{"formula": "Al4Sb3As", "sg": "P-43m", "case": "interstitial Ta, an ordered alloy", "xc": "DFT-HSE06", "Ta–Al nearest-neighbour bond length for charge +2 [Å]": 2.81}